DFT results

Within PBE0-D3(BJ)//ωB97X-D3(BJ), the gas-phase dissociative ionization e⁻ + MoCp2H2 → MoCpH2 + Cp⁺ + 2 e⁻ (remark: not checked against measurements) is found to have a thermochemical threshold at 0 K of 13.13 eV.
Within ωB97M-V//ωB97X-D3(BJ), the gas-phase dissociative ionization e⁻ + AlMe2(SiH3) → AlMe2⁺ + SiH3 + 2 e⁻ (remark: not checked against measurements) is found to have a thermochemical threshold at 0 K of 9.08 eV.
the gas-phase dissociative ionization e⁻ + MnMe(CO) → Mn(CO)⁺ + CH3 + 2 e⁻ was studied in CCSD(T)//ωB97X-D3(BJ) (remark: not checked against measurements; spin-contaminated; a structure keeps a stray imaginary mode), where its thermochemical threshold at 0 K equals 8.79 eV.
Within ωB97M-V//ωB97X-D3(BJ), the reaction FeCl(CO)2(g) + e⁻ → Fe(CO)2⁻(g) + Cl(g) (remark: not checked against measurements; a ground state's spin is unsure; spin-contaminated) is found to have a thermochemical threshold at 0 K of 3.41 eV.
the reaction CBrI(g) + e⁻ → CBr⁻(g) + I(g) was studied in PBE0-D3(BJ)//ωB97X-D3(BJ) (remark: not checked against measurements), where its thermochemical threshold at 0 K equals 0.55 eV.
Within B2GP-PLYP-D3(BJ)//ωB97X-D3(BJ), the gas-phase dissociative electron attachment e⁻ + InCl(NMe2) → In(NMe2)⁻ + Cl (remark: not checked against measurements) is found to have a thermochemical threshold at 0 K of 2.27 eV.
dissociative ionization of gas-phase SiFCl2 by electron impact to give SiCl2⁺ + F + 2e⁻ was studied in ωB97M-V//ωB97X-D3(BJ) (remark: not checked against measurements), where its thermochemical threshold at 0 K equals 14.09 eV.
Within r2SCAN-D4//ωB97X-D3(BJ), the gas-phase ion-pair formation e⁻ + IrCp(NCMe) → Ir(NCMe)⁺ + Cp⁻ + e⁻ (NCMe: acetonitrile) (remark: not checked against measurements) is found to have a thermochemical threshold at 0 K of 8.94 eV.